First-principles data

[DFT (PBE)] ZnSnO3 (space group R3c, no. 161), ε_[0001] = +0.75%, uniaxial: average volume per atom = 11.8 Å³/atom